{"formula": "pair of neutral Si and Fe atoms in vacuum", "case": "lowest-energy spin-unrestricted solution found", "xc": "scalar-relativistic CCSD(T)", "remark": "unlike r2SCAN's", "net number of unpaired spins at a separation of 0.9 Å": 0.00}
{"formula": "Ru (0001), bare", "case": "butylphosphonic acid adsorbed, 1.01 nm² surface unit cell", "xc": "optB88-vdW//r2SCAN+rVV10", "remark": "not checked against measurements", "adsorption energy for molecular (undissociated) adsorption, negative if favorable [eV]": -1.57}
{"formula": "amorphous TiO2 with 4.1 OH per nm²", "case": "reaction O-H* + HfCl4 → O-HfCl3* + HCl at a full inhibitor layer of butanethiol (bound by BuSH + OH* → C4H9S* + H2O; 2.7 per nm²), less one molecule per cell,, 1.46 nm² cell, gas at 10 Pa", "xc": "transition-state theory on rev-vdW-DF2//r2SCAN+rVV10", "remark": "not checked against measurements; an unconfirmed saddle; one patch of a glass that a learned potential made; with estimated vibrations", "lg of the reactive collision probability at the surface at 250 °C": 0.0}
{"formula": "gas-phase dissociation HfCpH2 → HfCpH + H", "xc": "r2SCAN-D4//ωB97X-D3(BJ)", "remark": "not checked against measurements; a ground state's spin is unsure; a structure keeps a stray imaginary mode", "energy required to break the bond at T = 0 K [eV]": 3.15}
{"formula": "gaseous N2F2", "case": "name: difluorodiazene", "xc": "B2GP-PLYP-D3(BJ)//ωB97X-D3(BJ)", "first vertical ionization energy [eV]": 13.84, "ionization energy (adiabatic) [eV]": 12.58}
{"formula": "the gas-phase reaction Ga(NMe2)3 + H2O → Ga(NMe2)2(OH) + HNMe2", "xc": "transition-state theory on r2SCAN-D4//PBE0-D3(BJ)", "remark": "not checked against measurements; the saddle lies below the separated products; the reactants first form a complex; the barrier from the reactants' complex may be much higher", "log10(k′/s⁻¹), with k′ the pseudo-first-order rate constant at 100 Pa co-reactant and 200 °C": 5.7, "log10(k′/s⁻¹), with k′ the pseudo-first-order rate constant at 100 Pa co-reactant and 300 °C": 5.1, "log10(k′/s⁻¹), with k′ the pseudo-first-order rate constant at 100 Pa co-reactant and 400 °C": 4.8}
{"formula": "reaction Ti(N(CH3)2)2(Cp)* → Ti(N(CH3)2)2* + (Cp)* on Si-terminated C54-TiSi2(111)", "xc": "harmonic transition-state theory on RPBE//rev-vdW-DF2", "remark": "the barrier may be too low, as DFT didn't follow the whole path; DFT didn't follow the whole path", "log10 k_fwd (s⁻¹) at 200 °C": 2.8, "log10 k_fwd (s⁻¹) at 300 °C": 4.8, "log10 k_fwd (s⁻¹) at 400 °C": 6.2}
{"formula": "the gas-phase dissociative electron attachment e⁻ + ZnCl(NH2) → Zn(NH2)⁻ + Cl", "xc": "CCSD(T)//ωB97X-D3(BJ)", "remark": "not checked against measurements", "thermodynamic threshold (T = 0 K) [eV]": 3.44}
{"formula": "W native oxide, modeled as a-WO₃ with 4.1 OH/nm²", "case": "reaction [C2H3O2]* + Ru(EtCp)2 → EtCp* + [C2H3O2]Ru(EtCp) (Ru(EtCp)2 = bis(ethylcyclopentadienyl)ruthenium) at a full inhibitor layer of acetic acid (bound by AcOH + OH* → C2H3O2* + H2O; 3.4 per nm²), less one molecule per cell,, A = 1.46 nm², P = 10 Pa", "xc": "transition-state theory on rev-vdW-DF2//r2SCAN+rVV10", "remark": "not checked against measurements; a higher saddle may lie on the way; an inhibitor lifts off the surface, over an unknown barrier; from a constrained structure, not a true saddle; its electronic state is in doubt; may be too low, as electrons probably enter the slab's coarsely sampled conduction band; one patch of a glass that a learned potential made; with estimated vibrations", "log10(net TOF / s⁻¹) at 150 °C, without competing reactions": -31.3, "log10(net TOF / s⁻¹) at 250 °C, without competing reactions": -24.7, "log10(net TOF / s⁻¹) at 350 °C, without competing reactions": -20.2}
{"formula": "fragmentation of an isolated NbO₂(OH) molecule into NbO₂⁻ and OH upon electron attachment", "xc": "r2SCAN-D4//ωB97X-D3(BJ)", "remark": "not checked against measurements", "thermodynamic threshold (T = 0 K) [eV]": 3.18}
{"formula": "Cu (111), bare", "case": "reaction [C4H9S]* + HfCp2Cl2 → Cl* + [C4H9S]Hf(C5H5)2Cl (HfCp2Cl2 = dichlorobis(cyclopentadienyl)hafnium) at a full inhibitor layer of butanethiol (bound by BuSH → C4H9S* + ½ H2; 6.1 per nm²), A = 1.48 nm², P = 10 Pa", "xc": "transition-state theory on r2SCAN+rVV10", "remark": "not checked against measurements; a structure isn't fully relaxed; an inhibitor lifts off the surface, over an unknown barrier; from a constrained structure, not a true saddle; its electronic state is in doubt; with estimated vibrations", "Arrhenius activation energy Ea with the adsorbed state as initial state, T = 250 °C [eV]": 3.13, "log10 of the frequency factor for reaction of the adsorbed molecule in s⁻¹ at 250 °C": 12.6, "log10 of the first-order rate constant for reaction of the adsorbed species, in s⁻¹, at 250 °C": -17.5, "lg of the reactive collision probability at the surface at 250 °C": -31.9}
{"formula": "a-InGaZnO (In:Ga:Zn = 10:1:1)", "case": "O atom (bonded to 3 In; to 4 In without the defect; 3.74 Å from the defect) at interstitial H (charge +1; as a hydroxyl; nearest metals In at 2.6 Å, In at 2.6 Å, Ga at 2.7 Å, In at 3.1 Å and Zn at 3.2 Å)", "xc": "LAK on r2SCAN geometries", "remark": "such values missed their lab check; a learned potential made the glass; the sign means little, as η is near 1", "nuclear quadrupole coupling constant C_Q of ¹⁷O [MHz]": 4.12}
{"formula": "BF₂(NH₃) → BF₂ + NH₃ (gas phase)", "xc": "CCSD(T)//ωB97X-D3(BJ)", "remark": "not checked against measurements", "energy required to break the bond at T = 0 K [eV]": 0.73}
{"formula": "TiO₂:Al (rutile, 2 Al_Ti + 1 V_O in 16 f.u.)", "case": "(001) epilayer, -2% biaxial strain, most stable atomic arrangement identified, sp. gr. Cm, ideal rutile crystal axes chosen so that a ≤ b", "xc": "DFT-PBEsol", "remark": "not checked against measurements; the rutile cell can't hold a distortion that may lower it", "cell length a [Å]": 4.488, "b lattice parameter [Å]": 4.488, "c [Å]": 2.972, "V/f.u. [Å³]": 29.93, "max. cell-angle deviation from 90° [deg]": 1.1}
{"formula": "cubic SrTiO3", "sg": "Pm-3m", "case": "Co on Ti's site, in the growth that favours it most, with chemical potentials relative to the elements of -1.92 eV for Co and -8.87 eV for Ti", "xc": "r2SCAN with HSE06 band edges", "remark": "not checked against measurements", "defect formation energy at the valence band maximum (q = +2) [eV]": -0.90, "defect formation energy at the valence band maximum (q = +1) [eV]": -0.25, "defect formation energy at the valence band maximum (q = 0) [eV]": 0.66, "defect formation energy at the valence band maximum (q = -1) [eV]": 1.84, "defect formation energy at the valence band maximum (q = -2) [eV]": 4.11, "formation energy (EF = Eg/2) [eV]": 0.17}
{"formula": "a-Al₂O₃ (7.2 OH/nm²)", "case": "MoOCl4 adsorbed on a full inhibitor layer of acetylacetone (enol) (bound by Hacac + OH* → C5H7O2* + H2O; 3.6 per nm²), less one molecule per cell,, A = 1.11 nm², P = 10 Pa", "xc": "transition-state theory on rev-vdW-DF2//r2SCAN+rVV10", "remark": "not checked against measurements; a better pose may have been missed; one patch of a glass that a learned potential made; the slab has a lower form; with estimated vibrations", "log10 of the equilibrium fractional coverage by the intact molecule at 400 °C, ignoring reactions": -8.6}